Calculated properties

We ran DFT-HSE06 on Pb15Zr16OsO48 (P1) and found that its calculated band gap E$_{g}$ is 2.08 eV.
When MgY$_{3}$O (Pm$\bar{3}$m) is calculated with r2SCAN+rVV10, the net magnetic moment μ is 0.00 Bohr magnetons per atom.
We ran r2SCAN+U on NiGeO$_{2}$ (P1) and found that its theoretical density is 5.40 g/cm³.
When AlMn$_{4}$V$_{3}$ (Im$\bar{3}$m) is calculated with DFT-r2SCAN, the modulus of elasticity in shear is 84 GPa and the Young's modulus E is 199 GPa.
When KAgCO3 (Ibca) is calculated with r2SCAN+rVV10, the calculated band gap E$_{g}$ is 2.67 eV.
When Pb8CrZr7O24 (Pm-3m) is calculated with r2SCANh, the net magnetic moment μ is 0.05 Bohr magnetons per atom.
When Ru$_{15}$Sr$_{16}$O$_{48}$ (P$\bar{1}$) is calculated with DFT-r2SCAN (remark: the magnetic order is undecided), the largest local moment is 1.32 Bohr magnetons, the saturation magnetization is 0.36 T, the abs(P(E$_{F}$)) is 100 % and the min(E$_{non}$-FM) − E$_{FM}$ is -1 meV per magnetic atom.
When Al$_{2}$CaO$_{4}$ (P2$_{1}$/m) (compare: mixture) is calculated with PBEsol against the same mixture relaxed again, the PBEsol energy relative to the mixture of competing phases is -41 meV per atom.